Cu₂ClI (P3m1); GGA-PBEsol; lowest optical phonon at the zone centre (negative if imaginary): 27.96 cm⁻¹
KGaHg2 (F-43m); WC; lowest optical phonon at the zone centre (negative if imaginary): 56.51 cm⁻¹